Computed values

Calculations on wurtzite zinc monoselenide with DFT-PBEsol yield a calculated minimum vertical band gap of 1.299 eV. Experimentally, ZnSe (P63mc) has a band gap of 2.8 eV (wurtzite, 0 K, direct).
Calculations on In2Ga2AlP5 (R3m, no. 160) (-2.4% biaxial strain parallel to (0001)) with DFT-PBEsol yield a calculated minimum vertical band gap of 0.847 eV.
With PBE0@PBE, we obtain for ordered Hf0.25Zr0.75O2 (Pmm2, no. 25) a calculated minimum vertical band gap of 6.981 eV.
Calculations on a nanosheet of HfSn3S8 with HSE06@PBE yield a calculated minimum vertical band gap of 2.164 eV.
With PBE0, we obtain for Li2ZnTiH8 (P-1, no. 2) (under uniaxial strain of +1.5% in the [001] direction) a calculated minimum vertical band gap of 3.120 eV.
With HSE03, we obtain for yttrium orthoniobate (P21, no. 4) a calculated minimum vertical band gap of 4.129 eV. In the lab, YNbO4 (C2/c) shows a band gap of 4.1 eV.
Calculations on HgGa2S4 (P-42m) with GW (G₀W₀@PBE) yield a calculated minimum vertical band gap of 1.973 eV. Measurements on HgGa2S4 (I-4) find a smallest direct gap of 2.84 eV.
Calculations on ordered GeSe0.375Te0.625 (Cm, no. 8) (+3% biaxial strain parallel to (001), zero out-of-plane strain) with rev-vdW-DF2 yield a calculated minimum vertical band gap of 0.535 eV.